Compound & Symmetry & Method & Result & experiment \\
\hline
NaPH$_{2}$S$_{4}$ & P2$_{1}$ & r²SCAN & mean atomic volume 21 Å³ per atom & - \\
Y$_{2}$CI$_{2}$ & P$\bar{3}$m1 & HSE06 & calculated band gap E$_{g}$ 1.2 eV & - \\
BaIrSiP$_{3}$ & Cmcm & r²SCAN & density ρ 5.98 g cm⁻³; E$_{hull}$ (compound itself excluded from the hull) 360 meV atom⁻¹; cohesive energy 4.54 eV atom⁻¹; DOS at the Fermi level 0.12 per eV per atom & - \\
B2 TlCl & - & r²SCAN & high-frequency dielectric constant 5.11 & electronic permittivity 5.1 (square of refractive index) \\